Within the Bethe-Salpeter equation for an X-ray absorption spectrum (on r2SCAN's bands), SiS₂F₁₂ (Pnnm, no. 58) is found to have a σ_abs at the first S K-edge XAS peak (BSE) of 1.49 Mb.

sulfur tetrafluoride (SF₄) (Fdd2, no. 43) was studied in the Bethe-Salpeter equation for an X-ray absorption spectrum (on r2SCAN's bands), where its σ_abs at the first S K-edge XAS peak (BSE) equals 0.69 Mb.

SiSF₈ (P2₁/m, no. 11) was studied in the Bethe-Salpeter equation for an X-ray absorption spectrum (on r2SCAN's bands), where its σ_abs at the first S K-edge XAS peak (BSE) equals 1.38 Mb.

Within the Bethe-Salpeter equation for an X-ray absorption spectrum (on r2SCAN's bands), Ag₂HgSiSe₃S (Cm, no. 8) is found to have a σ_abs at the first S K-edge XAS peak (BSE) of 0.23 Mb.

Within the Bethe-Salpeter equation for an X-ray absorption spectrum (on r2SCAN's bands), trifluorosulfonium tetrafluoroborate ((SF₃)(BF₄)) (R3, no. 146) is found to have a σ_abs at the first S K-edge XAS peak (BSE) of 1.48 Mb.

Within the Bethe-Salpeter equation for an X-ray absorption spectrum (on r2SCAN's bands), molybdenite (molybdenum disulfide) (P6₃/mmc, no. 194) is found to have a σ_abs at the first S K-edge XAS peak (BSE) of 0.44 Mb.